Compound  Space group  Functional  Result  lab value
Al2BiP  I-42d  r2SCAN+rVV10  theoretical direct band gap 1.15 eV; theoretical energy gap including spin-orbit interaction 0.89 eV  -
α-germanium telluride  -  HSE06  theoretical direct band gap 0.97 eV; theoretical energy gap including spin-orbit interaction 0.63 eV; theoretical Eg^dir (with SOC) 0.93 eV  optical gap 0.8 eV (crystalline, approximate absorption edge, probably Burstein-shifted above the true gap)